threefold-coordinated Si atom (two Si neighbors, one O neighbor, one dangling bond) near the substrate interface in Si(001)/SiO2/HfO2 model 2, 0.5 Å into the Si from interface 1, the upper (001) face of Si against SiO2, total charge 0, reaction: Si• + H2 → Si-H + H / HISS + transition-state theory with a kT/h prefactor (remark: one path at one site in one model; the released atom ends up bonded, not free; the same calculation in HSE06 missed its lab check) / log10(k_forward [s⁻¹]), ZPE included, at 125 °C: 0.9 / log10(k_forward [s⁻¹]), ZPE included, at 400 °C: 6.0 / log10(k_rev/s⁻¹) with zero-point energy correction at 125 °C: -12.0 / log10(k_rev/s⁻¹) with zero-point energy correction at 400 °C: -1.6
Si dangling bond backed by three C near the nitrided SiO2/4H-SiC interface on the polar faces, 0.7 Å into the 4H-SiC from interface 1, the Si face, (0001), of 4H-SiC against nitrided SiO2, total charge 0, reaction: Si-H → bare Si + H in a nearby bond / RPBE + transition-state theory with a kT/h prefactor (remark: one path at one site in one model; the bonds that change differ from those named; the same calculation in HSE06 missed its lab check) / log10(k_forward [s⁻¹]), ZPE included, at 125 °C: -41.0 / log10(k_forward [s⁻¹]), ZPE included, at 400 °C: -18.7 / log10(k_rev/s⁻¹) with zero-point energy correction at 125 °C: 7.8 / log10(k_rev/s⁻¹) with zero-point energy correction at 400 °C: 10.1